Calculated properties

| Crystal | Space group | Functional | Result |
|---|---|---|---|
| Tl3CeI7 | Cm | r2SCAN+rVV10 | mean Bader charge (Tl) 0.62 e; mean Bader charge (Ce) 1.87 e; mean Bader charge (I) -0.53 e |
| half-Heusler HfPtSn | - | r2SCAN meta-GGA | distance to the next valence band 0.00 eV |
| monoclinic RbAcMnSe$_{3}$ | P2$_{1}$/m | r2SCAN+rVV10 | net moment 0.00 μB per atom |
| BaYAuSe2S | Cmcm | r2SCAN+rVV10 | density 6.71 g/cm³ |